Simulation summary

r²SCAN+rVV10 gives C₁₄H₂₄N₂O₁₆S₂ (space group P-1, triclinic) an abs(CQ) for S of 3.05 MHz and a maximum sulfur nuclear quadrupole resonance (NQR) frequency of 1.63 MHz.
r²SCAN gives Nb₂GaB (space group P6₃/mmc, hexagonal) an abs(CQ) for Ga of 56.4 MHz, a maximum gallium nuclear quadrupole resonance (NQR) frequency of 28.2 MHz and a B-site Vzz of 0.01 ×10²¹ V/m².